Simulation summary

* monoclinic HfO2 (P21/c), vacancy of Hf, net spin 1 μB at charge -3 and 0 μB at charge -4: HISS (remark: one charge is never the lowest (negative U); such values missed their lab check) 0 K emission peak width (FWHM) for capture of a CBM electron by the -3 charge state 0.61 eV